DFT results

1. TeSe (space group P2₁2₁2₁, No. 19): DFT (r2SCAN) (remark: doubtful: it includes the strain energy of another functional's geometry) E_f 0.12 eV atom⁻¹
2. In₆AlP₅Sb₂ (space group R3m, No. 160): MACE-MPA-0 (machine-learned potential) E_f -0.17 eV atom⁻¹
3. MgAg₂GeO₄ (space group I4̄, No. 82): vdW-DF-C09 E_f -1.39 eV atom⁻¹
4. As₅P₃ (space group P1, No. 1): r2SCAN+rVV10 E_f 0.04 eV atom⁻¹
5. FrNaH2 (space group P4/nmm): r2SCAN+SOC E_f -0.24 eV atom⁻¹
6. SrBiSe₂F (space group P4/nmm, No. 129): rVV10 E_f -1.83 eV atom⁻¹
7. TiV₂Cr (space group P4/mmm, No. 123): DFT (PBEsol) E_f 0.02 eV atom⁻¹
8. AgZnGaTe₃ (space group Cm, No. 8): hybrid DFT (HSE06) E_f -0.46 eV atom⁻¹